clean, flat fcc Ir(110) surface, primitive surface cell
functional: PBEsol + spin-orbit coupling + Boltzmann transport
remark: the same calculation in r2SCAN missed its lab check
1 − p, with p the Fuchs specularity parameter (0 for specular reflection): 0.445
(ρ_film − ρ0)·t/2 for a thick film with two identical surfaces, averaged over current directions: 3.27 μΩ cm nm
one surface's contribution to (ρ − ρ0)d in a thick film with current along [1-10]: 2.46 μΩ cm nm
one surface's contribution to (ρ − ρ0)d in a thick film with current along [001]: 4.07 μΩ cm nm
non-specularity 1 − p of electron scattering, unrelaxed geometry (0 if specular): 0.443
resistivity size-effect coefficient per surface, Δρ × t, thick-film limit, diffuse limit (p = 0): 7.35 μΩ cm nm

hcp Ru(10-12) with a flat, clean surface, cut with its top layer 0.53 Å above the next, primitive surface cell
functional: PBEsol + Boltzmann transport
remark: the same calculation in r2SCAN missed its lab check
1 − p, with p the Fuchs specularity parameter (0 for specular reflection): 0.764
(ρ_film − ρ0)·t/2 for a thick film with two identical surfaces, averaged over current directions: 7.63 μΩ cm nm
one surface's contribution to (ρ − ρ0)d in a thick film with current along [1-210]: 3.86 μΩ cm nm
one surface's contribution to (ρ − ρ0)d in a thick film with current along [10-1-1]: 11.39 μΩ cm nm
non-specularity 1 − p of electron scattering, unrelaxed geometry (0 if specular): 0.711
resistivity size-effect coefficient per surface, Δρ × t, thick-film limit, diffuse limit (p = 0): 9.98 μΩ cm nm

clean, flat fcc Cu(100) surface, primitive surface cell
functional: LAK + Boltzmann transport
remark: the same calculation in r2SCAN missed its lab check
1 − p, with p the Fuchs specularity parameter (0 for specular reflection): 0.005
surface-scattering contribution to the resistivity–thickness product per surface, thick-film limit: 0.06 μΩ cm nm
non-specularity 1 − p of electron scattering, unrelaxed geometry (0 if specular): 0.004
resistivity size-effect coefficient per surface, Δρ × t, thick-film limit, diffuse limit (p = 0): 11.40 μΩ cm nm